First-principles data

HISS predicts that SrAg₄Zn (P6̄m2) (+1% biaxial strain in the (0001) plane) has an energy difference ΔE with respect to the unstrained lattice of 1.339 meV/atom and an average in-plane stress (σxx + σyy)/2 (tensile > 0) of 0.896 GPa. r2SCAN+SOC gives hexagonal SrNiO3 (P63/mmc) (+2.4% biaxial strain in the (11-20) plane) an energy difference ΔE with respect to the unstrained lattice of 10.21 meV/atom and an average in-plane stress (σxx + σyy)/2 (tensile > 0) of 5.516 GPa. PET-OMAD-S (machine-learned potential) predicts that SnPb4S2Te3 (I4mm) (+1.6% biaxial strain in the (001) plane, other dimensions held) has an energy difference ΔE with respect to the unstrained lattice of 5.669 meV/atom and an average in-plane stress (σxx + σyy)/2 (tensile > 0) of 1.802 GPa. PBEsol gives Sc₃Ni₂Ag (P4/mmm) (-2.4% biaxial strain in the (100) plane) (remark: doubtful) an energy difference ΔE with respect to the unstrained lattice of 8.316 meV/atom. MACE-MPA-0+D3(BJ) (machine-learned potential) gives SnSeO (P31) (+1% biaxial strain in the (0001) plane) an energy difference ΔE with respect to the unstrained lattice of 0.544 meV/atom and an average in-plane stress (σxx + σyy)/2 (tensile > 0) of 0.350 GPa. PET-OMat-S (machine-learned potential) predicts that Fe₂Co₃Cu₃ (P4̄m2) (+1% uniaxial strain along [110]) has an energy difference ΔE with respect to the unstrained lattice of 0.601 meV/atom and a σ_uniaxial (tensile > 0) of 1.677 GPa. PET-OMat-S+D3(BJ) (machine-learned potential) gives Hg₃Zn₃S₄Se₂ (P3m1) (+1.5% uniaxial strain along [11-20]) an energy difference ΔE with respect to the unstrained lattice of 0.843 meV/atom and a σ_uniaxial (tensile > 0) of 0.756 GPa. PBEsol gives W (-2.25% uniaxial strain along [111], other dimensions held) (remark: doubtful) an energy difference ΔE with respect to the unstrained lattice of 15.95 meV/atom. PET-OMAD-S (machine-learned potential) gives In₄Al₂P₅As (P3m1) (+1.6% biaxial strain in the (0001) plane) an energy difference ΔE with respect to the unstrained lattice of 5.159 meV/atom and an average in-plane stress (σxx + σyy)/2 (tensile > 0) of 2.114 GPa. MACE-MPA-0 (machine-learned potential) gives Ge₂Bi₂Te₅ (Cm) (+1.6% biaxial strain in the (100) plane) an energy difference ΔE with respect to the unstrained lattice of 3.425 meV/atom and an average in-plane stress (σxx + σyy)/2 (tensile > 0) of 0.984 GPa. MACE-MPA-0 (machine-learned potential) predicts that Au₄Ag₂Cd₃ (C2/m) (-1.6% biaxial strain in the (010) plane) has an energy difference ΔE with respect to the unstrained lattice of 3.005 meV/atom and an average in-plane stress (σxx + σyy)/2 (tensile > 0) of -1.470 GPa. PET-MAD-S 1.6 (machine-learned potential) predicts that YLuAl2O6 (P-3m1) (+2% uniaxial strain along [1-100]) has an energy difference ΔE with respect to the unstrained lattice of 2.672 meV/atom and a σ_uniaxial (tensile > 0) of 3.724 GPa.